Computed values

crystal & space group & case & method & remark & result \\
\hline
alpha-Al2O3 & R-3c & Bi on Al's site & HSE & - & PL band width W(300 K) for electron capture by the +1 state 0.81 eV \\
a-InGaZnO (In:Ga:Zn = 3:1:2) & - & O atom (bonded to 2 In and 1 Zn; 3.01 Å from the defect) at an O vacancy holding two H (charge +2; as one H on metal and a hydroxyl; the missing O was bonded to 2 In, 1 Ga and 1 Zn; nearest metals In at 2.0 Å, In at 2.2 Å, Ga at 2.2 Å, Zn at 2.9 Å and Ga at 3.4 Å) & HSE06 on r2SCAN geometries & such values missed their lab check; a learned potential made the glass & oxygen-17 quadrupolar coupling C_Q 5.07 MHz \\
the gas-phase dissociative ionization e⁻ + AlMe2(NH2) → AlMe2⁺ + NH2 + 2 e⁻ & - & - & B2GP-PLYP-D3(BJ)//ωB97X-D3(BJ) & not checked against measurements & thermochemical threshold E$_{th}$(0 K) 10.75 eV \\
MgAg2Cd & Fm-3m & averaged over orientations, single crystal with fully diffuse surfaces & r2SCAN+SOC + a Boltzmann size-effect model & not checked against measurements; its bulk resistivity comes from a calculation that missed its lab check & ρ$_{film}$ (5 nm, 295 K) 12.8 μΩ·cm; ρ$_{film}$ (10 nm, 295 K) 8.93 μΩ·cm; ρ$_{film}$ (20 nm, 295 K) 6.74 μΩ·cm; ρ$_{film}$ (50 nm, 295 K) 5.34 μΩ·cm \\
gaseous ScF2 & - & name: scandium difluoride & PBE0-D3(BJ)//ωB97X-D3(BJ) & not checked against measurements & vertical ionization energy 7.20 eV; vertical EA 1.02 eV; adiabatic electron affinity (EA_a) 1.03 eV; E(neutral) − E(anion) at the anion's equilibrium geometry 1.09 eV \\
Cu diffusion along the Σ3 (111)[1-10] symmetric tilt grain boundary in fcc Al & - & - & GGA-PBEsol & the same calculation in r2SCAN missed its lab check & diffusion barrier of the Cu_AlV_Al pair along [1-10] 0.52 eV; diffusion barrier of the Cu_AlV_Al pair along [11-2] 0.52 eV; migration energy of the Cu interstitial or interstitialcy along [1-10] 0.47 eV; migration energy of the Cu interstitial or interstitialcy along [11-2] 0.47 eV \\
a-InGaZnO (In:Ga:Zn = 5:1:6) & - & O atom (bonded to 4 In; to 3 In and 1 Zn without the defect; 3.39 Å from the defect) at an O vacancy holding one H (charge -1; as H on metal; the missing O was bonded to 2 In and 2 Zn; nearest metals In at 1.6 Å, In at 1.9 Å, In at 2.5 Å, Zn at 2.5 Å and Zn at 2.8 Å) & HSE06 on r2SCAN geometries & such values missed their lab check; a learned potential made the glass; it may ionize in a larger cell; metals trap two of the electrons, and in HSE06 such forms are almost never as stable as charge +1; includes a lasting rearrangement of the glass & oxygen-17 quadrupolar coupling C_Q -2.64 MHz \\
a-InGaZnO (In:Ga:Zn = 2:1:1) & - & O atom (bonded to 2 In and 2 Zn; 3.18 Å from the defect) at an O vacancy (charge 0; the missing O was bonded to 2 In and 2 Zn; nearest metals Zn at 1.6 Å, In at 1.9 Å, In at 2.2 Å, Zn at 2.4 Å and In at 3.5 Å) & LAK on r2SCAN geometries & such values missed their lab check; a learned potential made the glass & oxygen-17 quadrupolar coupling C_Q -1.66 MHz \\
NH$_{3}$(ads) → NH$_{2}$(ads) + H(ads) on Ni-terminated δ-Ni$_{2}$Si(100) (axes b < a < c) & - & - & r2SCAN+rVV10//rev-vdW-DF2 & the same calculation in rev-vdW-DF2 missed its lab check & activation energy from the adsorbed reactant 1.52 eV; energy of the activated complex relative to the reactant in the gas phase 0.15 eV \\
free-standing HfO$_{2}$ slab (parent phase: monoclinic P21/c, orientation: (-111), cation layers: 5) & - & H$_{2}$O adsorbed on both faces, 6 per 44 Å² on each & PBEsol on r2SCAN+rVV10 geometries & not checked against measurements; some molecules are loosely bound and turn easily; sensitive to the arrangement of H & absolute vacuum-level difference between the two surfaces 0.01 eV \\
a-In-Ga-O (cation ratio In:Ga = 1:2) & - & In atom (neighbours O at 2.05, 2.05, 2.07 and 2.16 Å; nearest metal Ga at 3.15 Å; 2.72 Å from the defect) at an O vacancy (charge +1; the missing O was bonded to 2 In and 1 Ga; nearest metals Ga at 1.9 Å, In at 2.7 Å, Ga at 3.0 Å, Ga at 3.2 Å and In at 3.2 Å) & HSE06 on r2SCAN geometries & a learned potential made the glass; it may ionize in a larger cell; this form is never the stable one in HSE06 & l = 0 component of the spin population in the atom's PAW augmentation sphere 0.002 electrons; p-electron spin moment of the atom within its PAW sphere 0.000 electrons; d component of the site-projected spin magnetisation (PAW sphere) 0.001 electrons \\
bare W(110) slab & - & reaction HfCl4 → HfCl3* + Cl* at a full inhibitor layer of dichlorodimethylsilane (bound by SiMe2Cl2 → SiC2H6* + 2 Cl*; 2.0 per nm²), in-plane cell area 1.48 nm² & rev-vdW-DF2//r2SCAN+rVV10 & not checked against measurements; the inhibitors move aside, over an unknown barrier & ΔE$_{r}$ for forming the adsorbed products from the non-interacting reactants -0.69 eV \\
methylated amorphous SiO$_{2}$ with 2.8 Si-CH$_{3}$/nm² and 1.4 OH/nm² (model of SiOCH) & - & HfCl4 adsorbed on a full inhibitor layer of acetic acid (bound by AcOH + OH* → C2H3O2* + H2O; 0.7 per nm²), in-plane cell area 1.45 nm² & r2SCAN+rVV10 & not checked against measurements; one patch of a glass that a learned potential made; the slab may have a lower form & E$_{ads}$ of the molecule (negative = bound) -0.99 eV \\
system of two uncharged Os atoms in free space & - & classical trajectories on the repulsive branch of the lowest potential curve found, at the stated c.m. energy & scalar-relativistic PBE0 & not checked against measurements & transport cross-section σ$_{tr}$ at E = 100 eV 5.12 Å²; transport cross-section σ$_{tr}$ at E = 300 eV 3.56 Å²; transport cross-section σ$_{tr}$ at E = 1000 eV 2.19 Å²; transport cross-section σ$_{tr}$ at E = 3000 eV 1.30 Å² \\
SiMe3Cl adsorbed on bare wurtzite ZnO(10-10) & - & coverage 0.75 per nm², reacted: split into SiC3H9 (on O) and Cl (on Zn), 1 Si-Cl bond opened & HSE06-D3//r2SCAN+rVV10 & not checked against measurements; other products may be lower & reaction energy for chemisorption from the gas, with reaction at the surface (negative = exothermic) -2.39 eV \\
Si$_{27}$C$_{18}$O$_{45}$H$_{54}$ model of organosilicate glass (SiCOH) with a methyl-to-silicon ratio of 2:3 & - & reaction Si-O + H2 → Si-H + H-O of one molecule with one Si-O bond, attack at Si bearing 3 O and 1 C, leaving O attached to 2 Si with a bond angle of 140°, at one 1.63 Å bond selected for a low-energy product & r2SCAN+rVV10 & the glass is a bond-switching model & ZPE(pre-reaction complex) − ZPE(free molecule) − ZPE(empty glass) 0.03 eV; ΔE$_{ZPE}$ at the TS (vs. free gas + empty glass) 0.11 eV; change in zero-point energy on reaction (from the free molecule and the empty glass) 0.24 eV \\